The (11-20) surface of Sr2OS (R-3m) (7.8 Å film) was studied in PBE0@PBE, where its electron affinity equals 1.4 eV.
A (001) slab of hydrophilite (calcium chloride) (film thickness 10.3 Å) was studied in PBEsol, where its electron affinity equals 1.7 eV.
Within PBE, a (001)-oriented TaNO surface (C2/m, No. 12) (film thickness 12.8 Å) is found to have an electron affinity of 4.3 eV.
Within PBEsol, a (110) slab of sinoite (disilicon dinitride oxide) (film thickness 9.4 Å) is found to have an electron affinity of 3.1 eV.
Within PBE, the (11-20) surface of Ge3Si (P3m1) (8.0 Å film, hydrogen-capped) is found to have an electron affinity of 3.3 eV.
Within PBE, a (010)-oriented Ba3P4 surface (Fdd2, No. 43) (film thickness 18.3 Å) is found to have an electron affinity of 2.4 eV.
a (010)-oriented Al2Ga2N3As surface (Cm, No. 8) (film thickness 6.8 Å) was studied in PBE, where its electron affinity equals 3.8 eV.
Within LDA, a (001)-oriented scheelite-type rubidium pertechnetate surface (film thickness 9.8 Å) is found to have an electron affinity of 4.2 eV.
Within PBEsol, a (010)-oriented ordered Hf0.5Ti0.5O2 surface (P21/m, No. 11) (film thickness 7.3 Å) is found to have an electron affinity of 4.0 eV.
A sheet of MnBi2Te4 (under +0.8% of biaxial strain in its plane) was studied in PBEsol, where its electron affinity equals 4.2 eV.
Within PBEsol, a (100)-oriented Zn6SeTe5 surface (C2, No. 5) (film thickness 6.4 Å) is found to have an electron affinity of 3.8 eV.
The (110) surface of Mg2Si (Fm-3m) (9.0 Å film) was studied in r²SCAN, where its electron affinity equals 3.2 eV.